DFT results

Within PBE+D3(BJ), monoclinic niobium(V) oxide [P2₁/m, No. 11] is found to have a shortest center-to-vertex distance in the O coordination polyhedron of 1.717 angstrom and a longest O–X distance (X = first-shell neighbor) of 2.197 angstrom.
monoclinic SnSi₂O₆ [C2/c, No. 15] ((100) plane strained biaxially by +1%) was studied in GGA-PBEsol, where its strain energy equals 1.421 meV/atom and its direction-averaged in-plane stress σ_ip (positive for tension) equals 2.183 GPa.
Within CHGNet 0.3.0 (machine-learned potential), layered perovskite TiLaKO₄ ((001) plane strained biaxially by -1%) is found to have a strain energy of 1.419 meV/atom and a direction-averaged in-plane stress σ_ip (positive for tension) of -1.475 GPa.
Within GGA-PBE, monoclinic Nb₂ZrN₃ [C2/m, No. 12] is found to have a density of states within about 0.4 eV of the Fermi energy of 0.334 states/eV per atom.
Within MACE-MPA-0 (machine-learned potential), Fe2CoNi [P3m1] (remark: without LO-TO splitting) is found to have a highest optical phonon frequency at Γ of 231 cm-1.
A sheet of W2Se3S (+3% uniaxial strain along a shortest lattice vector, other dimensions held) was studied in GGA-PBE, where its calculated E_gap equals 1.41 eV.
Within MACE-MPA-0 (machine-learned potential), monoclinic Pt₂CoFeB₄ [Pm, No. 6] ((100) plane strained biaxially by +1.6%) (remark: doubtful: it relaxed to a cell whose proportions differ from the given one's by over 8%) is found to have a strain energy of 3.212 meV/atom and a direction-averaged in-plane stress σ_ip (positive for tension) of 3.172 GPa.
orthorhombic Al₂SiO₅ [Pnnm, No. 58] was studied in r²SCAN+rVV10, where its conduction-band effective mass equals 0.46 m₀.